DFT results

r2SCAN+rVV10 run on Li2BeF4 in R-3 finished: calculated bandgap energy = 8.5 eV
DFT (r2SCAN) run on NiCr2Se3S in Cm finished: conduction-band density of states effective mass = 2.32 m_e, lightest principal electron mass = 1.05 m_e, electron effective mass in the heaviest direction = 3.19 m_e, interband spacing to the next-higher band at the electron band edge = 0.31 eV, valence-band DOS effective mass = 1.43 m_e, minimum eigenvalue of the hole effective-mass tensor = 0.52 m_e
r2SCAN, from the Fermi surface run on NbNiP2 in No. 62 finished: mean free-carrier plasma frequency ωpl = 2.74 eV
Slack's formula on r2SCAN's elastic constants run on Rb2Pd3Te4 in No. 70 finished: phonon thermal conductivity at room temperature (Slack model) = 0.3 W m⁻¹ K⁻¹
r2SCAN+rVV10 run on Li5InO4 in No. 12 finished: atomic volume = 9 Å³ per atom
isotropic Eliashberg theory in PBEsol run on Zr2Ta5In in No. 123 finished: superconducting transition temperature from isotropic Eliashberg theory = 8.2 K
r2SCAN+D4 run on VCO4 in No. 35 finished: formation energy from the elements = -1.9 eV per atom
r2SCAN, of the electrons alone, at long wavelengths run on NaB3O5 in I-42d finished: Δn = 0.076, optical index n = 1.426; vs measured: NaB3O5 (phase not stated): refractive index 1.583 (at 589 nm, greatest principal value)
DFT (r2SCAN) run on KTl2 in No. 194 finished: atomic volume = 34 Å³ per atom
DFT-PBEsol run on BeSnF4 in No. 31 finished: ρ = 3.91 g/cc
hybrid DFT (HSE06) run on MnSbO4 in No. 109 finished: calculated Eg (direct) = 0.94 eV
r2SCAN+rVV10 run on Pd2HfTe2 in I-42d finished: formation energy from the elements = -0.7 eV per atom
r2SCAN, of the electrons alone, at long wavelengths run on Sb2TeS2 in P21/c finished: Δn = 0.838, optical index n = 3.308
r2SCAN+rVV10 run on Ba3SrNb2O9 in No. 164 finished: formation energy from the elements = -3.2 eV per atom
r2SCAN+rVV10 run on Zn3Al2Sb2Te3 in P1 finished: formation energy from the elements = -0.4 eV per atom
r2SCAN+rVV10 run on PbReO4I in No. 31 finished: formation energy from the elements = -1.5 eV per atom
DFT (r2SCAN) run on HfOs2 in No. 194 finished: formation energy from the elements = -0.4 eV per atom
r2SCAN+rVV10 run on CsGaO2 in No. 122 finished: formation energy from the elements = -2.1 eV per atom
r2SCAN+rVV10 run on Ge3Se2Br2 in No. 8 finished: formation energy from the elements = -0.3 eV per atom
r2SCAN+rVV10 run on K2SnSe3 in No. 14 finished: ρ = 3.57 g/cc, E_hull (compound itself excluded from the hull) = 11 meV atom⁻¹, E_coh = 3.28 eV per atom; vs measured: K2SnSe3 (triclinic, P-1): density 3.53 g/cm³ (single crystal, calculated from X-ray cell)
DFT (r2SCAN) run on Mg3Au2 in No. 127 finished: magnetization M = 0.0 Bohr magnetons per atom
PBEsol, quasi-harmonic to first order run on Ca2LaAlO5 in No. 99 finished: direction-averaged linear CTE at room temperature from PBEsol = 13.9 ppm/°C, PBEsol mean coefficient of linear thermal expansion (CLTE) between 300 and 1000 K = 15.3 ppm/°C, average Grüneisen parameter at room temperature (PBEsol) = 2.24
DFT-PBEsol run on CaLaSi4 in No. 119 finished: ω_log = 20.2 meV, defect-free London length λL = 57 nm, ξ0 (clean limit) = 581 nm, relative width of the superconducting gap distribution on the Fermi surface = 29 %, electron–phonon coupling constant times mean square phonon energy = 316 meV²
DFT (r2SCAN) run on Cu2HgO4 in I41/a finished: r2SCAN-BTE orientationally averaged lattice thermal conductivity at room temperature in the isotopically pure limit = 5.49 W m⁻¹ K⁻¹, τ_4ph⁻¹/τ_tot⁻¹ for heat-carrying modes (r2SCAN-BTE, T = 300 K) = 7 %
r2SCAN+rVV10 run on Cs2W2O7 in No. 166 finished: magnetization M = 0.0 Bohr magnetons per atom
DFT (r2SCAN) run on Ca3Hg2 in P4/mbm finished: formation energy from the elements = -0.5 eV per atom; vs measured: formation enthalpy -239 kJ/mol, or -0.496 eV/atom (298 K, Knudsen effusion mass spectrometry)
DFT (r2SCAN) run on Ni4Be3Si3 in P3m1 finished: formation energy from the elements = -0.4 eV per atom
the Bethe-Salpeter equation (on r2SCAN's bands, from HSE06's gap) run on AlSeCl in P21/m, gap: HSE06 finished: first bright exciton energy (based on the HSE06 gap) = 4.17 eV
PBE0 run on CsHBr2 in No. 71 finished: calculated bandgap energy = 6.3 eV
DFT (r2SCAN) run on Ba2MgF6 in No. 225 finished: atomic volume = 15 Å³ per atom
r2SCAN, for the best-conducting or the mean polarisation run on Li3Pd2Bi2 in No. 160 finished: first plasmon energy Ep (best-conducting or mean polarisation) = 2.47 eV
DFT (r2SCAN) run on LiIn2SbO6 in No. 146 finished: atomic volume = 12 Å³ per atom